We ran GGA-PBEsol on Hg<sub>3</sub>S<sub>2</sub>Se (space group Imm2) and found that its lowest q = 0 optical phonon frequency ν<sub>opt</sub> (minus sign if imaginary) is 22.61 cm-1.